Computed values

With LAK on r2SCAN geometries, we obtain for a Ga atom (neighbours O at 1.80, 1.85 and 1.96 Å; H at 1.56 Å; nearest metal Zn at 2.81 Å; 1.56 Å from the defect) at interstitial H (charge -1; as H on metal; nearest metals Ga at 1.6 Å, In at 2.5 Å, In at 2.5 Å, Zn at 2.6 Å and Ga at 2.6 Å) in amorphous InGaZnO4 with a low mass density of 5.53 g cm⁻³ (remark: such values missed their lab check; a learned potential made the glass; usually not the lowest form at this charge) a quadrupole coupling C_Q of ⁷¹Ga of 25.0 MHz and a field-gradient asymmetry η of 0.49.